Compound; Symmetry; Functional; Remark; Magnetic moment [μB/atom]
Lu8CoGe3O20; P1; HSEsol; -; 0.00
NiNb2O6; C2/c; r2SCAN+U+rVV10; the magnetic order is undecided; 0.22